Simulation summary

Ag₂BaGeSSe₃ in P1, ε_[100] = +1%, uniaxial by r2SCAN => softest optical mode frequency at q = 0 (negative if unstable) 35.63 1/cm